DFT results

With r²SCAN+rVV10, we obtain for FrRbTe5 (space group Cm) an electron effective mass of 0.26 m_e.